When osmium-189 Mössbauer spectra of orthorhombic perovskite SrOsO3 is calculated with r2SCAN meta-GGA, the isomer shift against a source of ¹⁸⁹Ir (Os) is 1.27 mm/s. When the 189Os Mössbauer spectrum of MgNbOsAl (F-43m) is calculated with r2SCAN meta-GGA, the isomer shift against a source of ¹⁸⁹Ir (Os) is -0.63 mm/s and the quadrupole coupling (Os) is 0.00 mm/s. We ran r2SCAN meta-GGA on the 189Os Mössbauer spectrum of Zr2MnOs3 (R-3m) and found that its isomer shift against a source of ¹⁸⁹Ir (Os) is -1.43 mm/s. We ran r2SCAN meta-GGA on the 189Os Mössbauer spectrum of RbCrOsO6 (P312) and found that its isomer shift against a source of ¹⁸⁹Ir (Os) is -2.11 mm/s. We ran r2SCAN meta-GGA on the 189Os Mössbauer spectrum of Pa2Os2In (P4/mbm) and found that its isomer shift against a source of ¹⁸⁹Ir (Os) is -2.07 mm/s. When the 189Os Mössbauer spectrum of SrOs2O8 (C2/m) is calculated with r2SCAN+rVV10, the isomer shift against a source of ¹⁸⁹Ir (Os) is -2.48 mm/s. We ran r2SCAN meta-GGA on osmium-189 Mössbauer spectra of TlFeOsO6 (P312) and found that its isomer shift against a source of ¹⁸⁹Ir (Os) is -0.99 mm/s. We ran r2SCAN meta-GGA on osmium-189 Mössbauer spectra of OsGa2 (Fddd) and found that its isomer shift against a source of ¹⁸⁹Ir (Os) is 1.49 mm/s. We ran r2SCAN+rVV10 on the 189Os Mössbauer spectrum of TlOsH2Br8 (C2/m) and found that its isomer shift against a source of ¹⁸⁹Ir (Os) is 0.44 mm/s. When osmium-189 Mössbauer spectra of TbOsB2 (Pnma) is calculated with r2SCAN meta-GGA, the isomer shift against a source of ¹⁸⁹Ir (Os) is -0.03 mm/s. We ran r2SCAN meta-GGA on osmium-189 Mössbauer spectra of cubic double perovskite NaBa2OsO6 and found that its isomer shift against a source of ¹⁸⁹Ir (Os) is -2.00 mm/s and its quadrupole coupling (Os) is 0.00 mm/s. We ran r2SCAN meta-GGA on osmium-189 Mössbauer spectra of RbNaOs2O8 (C2/m) and found that its isomer shift against a source of ¹⁸⁹Ir (Os) is -2.56 mm/s. When the 189Os Mössbauer spectrum of Rb4OsO4 (I4/m) is calculated with r2SCAN meta-GGA, the isomer shift against a source of ¹⁸⁹Ir (Os) is -1.83 mm/s. When the 189Os Mössbauer spectrum of Tl2OsCl4F2 (C2/m) is calculated with r2SCAN+rVV10, the isomer shift against a source of ¹⁸⁹Ir (Os) is 0.99 mm/s. We ran r2SCAN+rVV10 on osmium-189 Mössbauer spectra of TlOsOBr4 (C2/m) and found that its isomer shift against a source of ¹⁸⁹Ir (Os) is 0.46 mm/s. When the 189Os Mössbauer spectrum of Na2Hg2OsO6 (C2/m) is calculated with r2SCAN meta-GGA, the isomer shift against a source of ¹⁸⁹Ir (Os) is -0.94 mm/s.